First-principles data

α-GaLiO2, neutral H_i center, 28-site supercell, all Δμ = 0 relative to the elemental phases by DFT-LDA → defect formation energy 3.04 eV
MoCrC2 in P-3m1, neutral Mo-on-Cr antisite, 36-atom cell, from the pure elements by DFT (PBEsol) → defect formation energy 0.22 eV
tetragonal TiZrBa2O6 in P4mm, tetragonal, neutral V_O center (next to 2 Zr), 30-site supercell, all Δμ = 0 relative to the elemental phases by MACE-MPA-0 (machine-learned potential) → defect formation energy 5.96 eV
Si3Ge5 in P-42m, neutral Ge vacancy (next to 1 Ge and 3 Si), under -1% of biaxial strain in the (001) plane, 32-atom cell, Si-rich by r2SCAN+rVV10 (remark: doubtful: it includes the strain energy of another functional's geometry) → defect formation energy 3.96 eV
AlB2-type TiB2 in P6/mmm, neutral B vacancy, 24-atom cell, Ti-rich by PET-OMAD-S (machine-learned potential) → defect formation energy 1.40 eV
GaAlP2 in Pmn21, neutral P vacancy (next to 1 Al and 3 Ga), under +1.5% of biaxial strain in the (001) plane, 32-atom cell, from the pure elements by DFT (PBEsol) → defect formation energy 3.75 eV
orthorhombic Mo3WTe8 in Pmm2, orthorhombic, neutral V_Mo center (site 1 of 3), 24-site supercell, all Δμ = 0 relative to the elemental phases by DFT-LDA (remark: doubtful: it includes the strain energy of another functional's geometry) → defect formation energy 3.32 eV
monoclinic LuY2LaO6 in Pm, monoclinic, neutral V_O center (next to 2 La and 2 Y), 30-site supercell, all Δμ = 0 relative to the elemental phases by r2SCAN+rVV10 (remark: doubtful: it includes the strain energy of another functional's geometry) → defect formation energy 7.05 eV